First-principles data

formula; space group; functional; ΔHf [eV atom⁻¹]
LaRhGa3; I4mm; PET-OMAD-S (machine-learned potential); -0.71
Ga5Al3TeSe7; P3m1; HSE06+D3(BJ); -0.66
NbPtSi₂ (niobium platinum silicide); P4/nmm, No. 129; HSE06; -0.61
Ga2Si2O7; C2/m; r2SCAN; -2.54